DFT results

otherwise H-covered Si(001)-2×1 with rebonded SB steps, reaction Ge2H6(g) → GeH3* + GeH3* (dissociative adsorption) at two neighbouring rebonded atoms at a step's foot (bare Si and bare Si), 4.73 nm² cell | r2SCAN+rVV10 (remark: this method missed its lab check on barriers) | energy barrier measured from the adsorbed state: 0.41 eV | ΔE‡ measured from the infinitely separated reactants: -0.01 eV | overall barrier height, largest energy difference between any state and a later, higher one: 0.41 eV